crystal & symmetry & method & remark & result \\
\hline
film of Ni$_3$P(110) [I$\bar{4}$] on Cu(111) [Fm$\bar{3}$m] & - & r2SCAN+rVV10 & - & work of interfacial separation 3.01 J/m^2; shortest interatomic distance across the interface 2.40 Å; ΔΦ (film relative to the substrate) -0.0727 eV \\
Ba3GaO5 & I4/mcm & DFT-r2SCAN & - & maximum atomic magnetic moment μ$_{max}$ 0.50 Bohr magnetons; magnetization 0.08 T; abs((N_↑ − N_↓)/(N_↑ + N_↓)) at E$_F$ 100 %; lowest energy among non-FM spin configurations, referenced to FM 24 meV per magnetic atom \\
Ca$_2$AsI(10$\bar{1}$4) [R$\bar{3}$m] with a GdInO$_3$(10$\bar{1}$0) [P6$_3$cm] overlayer & - & r2SCAN+rVV10 with HSE06 band edges & 4f levels left out & band offset VBM(film) − VBM(substrate) -3.07 eV; band offset CBM(film) − CBM(substrate) -1.64 eV \\
film of TaB$_2$(0001) [P6/mmm] on YFeO$_3$(110) [Pnma] & - & r2SCAN+rVV10 & - & shortest interatomic distance across the interface 1.96 Å; interface dipole potential 1.87 eV \\